Calculations on tetragonal LaScV₂O₈ (space group I4̄m2) with HSE06 yield a bulk elastic modulus of 129 GPa.
Calculations on tetragonal Fe₂CoNi₄ (space group I4/mmm) with MACE-MPA-0 (machine-learned potential) yield a bulk elastic modulus of 179 GPa.
Calculations on tetragonal Ti₃TaIn₂ (space group P4/mmm) with PBEsol yield a bulk elastic modulus of 119 GPa.
With HSE06, we obtain for hexagonal ScPtZn (space group P6̄2m) a bulk elastic modulus of 123 GPa.
Calculations on monoclinic Ag₂Al₂STe₃ (space group C2) with PBEsol yield a bulk elastic modulus of 54 GPa.
Calculations on rhombohedral Cd₃Hg₂SeTe₄ (space group R3m) with PET-OMAD-S (machine-learned potential) yield a bulk elastic modulus of 42 GPa.
With PET-OMat-S (machine-learned potential), we obtain for Zr3MnIn6 (space group Pm) a bulk elastic modulus of 83 GPa.
With AM05, we obtain for TiSiC2 (space group P-4m2) a bulk elastic modulus of 190 GPa.
Calculations on Ta5Ru (space group Cmmm) with PET-MAD-S 1.6 (machine-learned potential) yield a bulk elastic modulus of 167 GPa.
Calculations on Bi2Te2S (space group C2/m) with rev-vdW-DF2 yield a bulk elastic modulus of 32 GPa.
Calculations on cubic CaPtP (space group P2₁3) with PBEsol yield a bulk elastic modulus of 100 GPa.
Calculations on orthorhombic Mn₆Ga₅Al (space group Cmmm) with PBEsol yield a bulk elastic modulus of 151 GPa.
Calculations on monoclinic Y₂Sc₂AlN₅ (space group C2/m) with PBEsol yield a bulk elastic modulus of 192 GPa.
Calculations on tetragonal Na₃BrI₂ (space group I4/mmm) with PET-OMAD-S (machine-learned potential) yield a bulk elastic modulus of 17 GPa.
With PBEsol, we obtain for rhombohedral Ba₂PdSe (space group R3̄m) a bulk elastic modulus of 35 GPa.
With PBEsol, we obtain for monoclinic Mg₃Lu₂ScN₃O₃ (space group C2/m) a bulk elastic modulus of 172 GPa.
Calculations on Ta6FeGa2 (space group P-62m) with SevenNet-l3i5 (machine-learned potential) yield a bulk elastic modulus of 161 GPa.
With r2SCAN, we obtain for tetragonal HfMn₄P₂ (space group P4₂/mnm) a bulk elastic modulus of 260 GPa.
Calculations on hexagonal Ba₆Zn₆Ge₃Sn₂Si (space group P6̄2m) with PET-MAD-S 1.6 (machine-learned potential) yield a bulk elastic modulus of 45 GPa.
Calculations on La2Pd4As3Te (space group P-4m2) with PBEsol yield a bulk elastic modulus of 113 GPa.
Calculations on orthorhombic Co₇Pd₄Ni₅ (space group Pmm2) with PET-OMat-S (machine-learned potential) yield a bulk elastic modulus of 167 GPa.
With PET-MAD-S 1.6 (machine-learned potential), we obtain for monoclinic Sc₂SbSe (space group C2/m) a bulk elastic modulus of 68 GPa.
Calculations on tetragonal La₃Ni₂N₃P₂ (space group I4/mmm) with PBEsol yield a bulk elastic modulus of 157 GPa.
Calculations on tetragonal MgSc₄Zr (space group P4/mmm) with PET-MAD-S 1.6 (machine-learned potential) yield a bulk elastic modulus of 48 GPa.
With PBEsol, we obtain for tetragonal ordered Ti₀.₅Zr₁.₅Pd (space group P4mm) a bulk elastic modulus of 139 GPa.
Calculations on orthorhombic Ti₆W₃Co₂Ni (space group Cmmm) with r2SCAN (remark: doubtful: the cells may be in different spin or electronic states, so their differences needn't come from the stated change) yield a bulk elastic modulus of 190 GPa.
Calculations on CoPt3Cu5 (space group Fmm2) with EAM (force field) yield a bulk elastic modulus of 170 GPa.
Calculations on monoclinic Ni₅Cu₂ (space group C2/m) with PET-OMat-S (machine-learned potential) yield a bulk elastic modulus of 189 GPa.
With PBEsol, we obtain for tetragonal Mg₂Pt₅P₂ (space group P4/mmm) a bulk elastic modulus of 182 GPa.
Calculations on Ba4Y4SbAs3 (space group Amm2) with MACE-MPA-0 (machine-learned potential) yield a bulk elastic modulus of 25 GPa.
Calculations on rhombohedral Ta₂W₂O₁₁ (space group R3̄m) with PET-OMAD-S+D3(BJ) (machine-learned potential) yield a bulk elastic modulus of 56 GPa.
With PBEsol, we obtain for triclinic Ta₃W₂Mo₂ (space group P1̄) a bulk elastic modulus of 261 GPa.